{"compound": "Ag2FNO3", "space_group": "P-6m2", "method": "r2SCAN", "V/N [Å^3/atom]": 14.3}
{"compound": "ScBeAlC2", "space_group": "P3m1", "method": "r2SCAN", "bulk modulus B [GPa]": 183}
{"compound": "O3Zr5", "space_group": "Cm", "method": "r2SCAN", "E_form [eV per atom]": -2.20}
{"compound": "AsIn3S6", "space_group": "R-3", "method": "r2SCAN+rVV10", "E_form [eV per atom]": -0.60}
{"compound": "bismuthyl fluoride", "space_group": "P213", "method": "r2SCAN", "E_form [eV per atom]": -1.86}
{"compound": "BaBrMgSb", "space_group": "P4/nmm", "method": "AFQMC on cohesion (against r2SCAN)", "auxiliary-field quantum Monte Carlo correction to the cohesive energy [eV per atom]": -0.01}
{"compound": "(01-11)-oriented Co4Mn4Ni surface", "space_group": "P-3m1", "method": "r2SCAN", "E_vac − EF [eV]": 3.57}
{"compound": "Mn2WO5", "space_group": "P21/c", "method": "r2SCAN+U", "maximum local magnetic moment [Bohr magnetons]": 4.14, "magnetization [T]": 0.00, "magnetic energy difference ΔE = E_other − EFM (lowest-energy other order) [meV per magnetic atom]": -18}
{"compound": "MnScMoO4", "space_group": "Imma", "method": "r2SCAN+U", "energy gain of the lowest magnetic state found (collinear or noncollinear) over the trial's own order [meV per magnetic atom]": 1.5, "frozen-geometry noncollinear (NCL) energy gain [meV per magnetic atom]": 1.6, "∠(Si, Sj) for the closest spins that are neither parallel nor antiparallel [degrees]": 144, "energy gain of noncollinear order over the lowest collinear state [meV per magnetic atom]": 1.4, "noncoplanar energy gain ΔE vs. the lowest collinear or coplanar spin arrangement [meV per magnetic atom]": 0.0, "energy of the FM state above the lowest magnetic order (collinear or noncollinear) [meV per magnetic atom]": 84}
{"compound": "iron orthotantalate", "space_group": "Pmc21", "method": "r2SCAN", "V/N [Å^3/atom]": 12.0}
{"compound": "NbNi2O5", "space_group": "Pbcn", "method": "r2SCAN+U", "maximum local magnetic moment [Bohr magnetons]": 1.66, "magnetization [T]": 0.00, "magnetic energy difference ΔE = E_other − EFM (lowest-energy other order) [meV per magnetic atom]": -40}
{"compound": "N2TaTi2", "space_group": "C2/m", "method": "r2SCAN", "V/N [Å^3/atom]": 11.5}